Calculated properties

Li8O25Tc6 (P1) was studied in DFT (r2SCAN), where its mean atomic volume equals 12 A^3/atom. HMn4Ni4 (I4/mmm) was studied in DFT (r2SCAN), where its mean atomic volume equals 11 A^3/atom. BiLiO3 (Pnna) was studied in DFT (r2SCAN), where its mean atomic volume equals 12 A^3/atom. ClFO2 (Cm) was studied in r²SCAN+rVV10, where its mean atomic volume equals 16 A^3/atom.